formula & space group & method & result \\
\hline
ErHCl & R3̄m, No. 166 & r²SCAN+rVV10 & mean on-site interatomic force constant (IFC) for Er 180 N/m; mean on-site interatomic force constant (IFC) for H 75 N/m; mean on-site interatomic force constant (IFC) for Cl 86 N/m \\
spinel ZnGa₂O₄ & - & r²SCAN & mean linear CTE at 300 K 6.7 ppm/°C; average linear thermal expansion coefficient between 300 and 1000 K 8.3 ppm/°C; mean linear CTE at 300 K (full QHA) 6.9 ppm/°C; average Gruneisen parameter at 300 K 1.28; thermal pressure coefficient at 300 K 3.9 MPa/K; volumetric expansion from zero-point vibrations relative to the static lattice 0.77 % of volume \\